First-principles data

MACE-MPA-0 (machine-learned potential) run on In3Li5O4 in C2/m finished: Hill shear modulus = 15.69 GPa, VRH-averaged elastic modulus E = 40.30 GPa
PET-OMat-S (machine-learned potential) run on ordered InP0.5As0.5 in P-4m2 finished: Hill shear modulus = 28.59 GPa, VRH-averaged elastic modulus E = 72.63 GPa, C11 = 97.44 GPa, C12 = 21.06 GPa, C13 = 39.93 GPa, C33 = 77.42 GPa
PET-MAD-S 1.6 (machine-learned potential) run on HfSiC2 in R3m finished: Hill shear modulus = 62.65 GPa, VRH-averaged elastic modulus E = 166.0 GPa, C11 = 277.7 GPa, C12 = 84.08 GPa, C13 = 92.21 GPa, C33 = 334.8 GPa
PBE+D3(BJ) run on cinnabar mercury telluride finished: Hill shear modulus = 15.13 GPa, VRH-averaged elastic modulus E = 38.76 GPa, C11 = 46.74 GPa, C12 = 14.27 GPa, C13 = 23.73 GPa; vs expt.: HgTe (F-43m): shear modulus = 14.6 GPa (290 K, Hill average from single-crystal stiffnesses), Young's modulus = 39.4 GPa (290 K, Hill average from single-crystal stiffnesses)